Crystal  System  Theory  Remark  Specific resistance added to the clean boundary's [fΩ m²]  Specific resistance [fΩ m²]  Mean electron reflection probability [%]  Landauer conductance per area [×10¹⁵ S/m²]
Sn substituting for Ti at the (113) twin boundary in C54 TiSi2  2.79 solute atoms per nm², with a the shortest axis and c the longest  r²SCAN + Landauer transport  this method missed its lab check on pure metals' clean boundaries; may not be converged  0.87  2.54  60.4  0.2377
fluorine at a Σ7 (321)[-111] symmetrical tilt grain boundary in face-centered cubic iridium  substituting for Ir, 1.21 solute atoms per nm²  PBEsol + SOC + Landauer transport  the same calculation in r2SCAN missed its lab check on pure metals' clean boundaries; may not be converged  0.021  0.764  59.4  0.7770
ruthenium occupying nickel sites at a Σ7 (321)/[-111] symmetrical tilt boundary in NiAl with the CsCl structure  1.09 solute atoms per nm²  r²SCAN + Landauer transport  this method missed its lab check on pure metals' clean boundaries; may not be converged  0.1  0.839  46.7  0.5562
bcc Mo Σ9 (221)[1-10] symmetrical tilt grain boundary containing Sc  substituting for Mo, 1.12 solute atoms per nm²  PBEsol + Landauer transport  the same calculation in r2SCAN missed its lab check on pure metals' clean boundaries; may not be converged  -0.020  0.826  50.6  0.6124
bcc W Σ9 (114)[1-10] symmetrical tilt grain boundary containing Ta  substituting for W, 4.69 solute atoms per nm²  PBEsol + Landauer transport  the same calculation in r2SCAN missed its lab check on pure metals' clean boundaries; may not be converged  -0.1  1.13  51.8  0.4587
Mg at the Σ19 (331)[1-10] symmetric tilt CSL boundary in fcc Al  substituting for Al, 5.75 solute atoms per nm²  r²SCAN + Landauer transport  this method missed its lab check on pure metals' clean boundaries; may not be converged  0.123  0.496  40.5  0.8156
Ni at the Σ3 (111)[1-10] symmetric tilt grain boundary (coherent twin) in fcc Rh  substituting for Rh, 3.2 solute atoms per nm²  PBEsol + Landauer transport  the same calculation in r2SCAN missed its lab check on pure metals' clean boundaries; what a magnetic solute adds depends strongly on the functional; the functionals differ on the solute's moment; may not be converged; its magnetic state is unsure  0.0689  0.147  24.4  1.663
W at the symmetric Σ11 (332)[1-10] tilt GB in face-centered cubic Cu  substituting for Cu, 0.83 solute atoms per nm²  r²SCAN + Landauer transport  this method missed its lab check on pure metals' clean boundaries; may not be converged  0.218  0.401  31.0  0.7735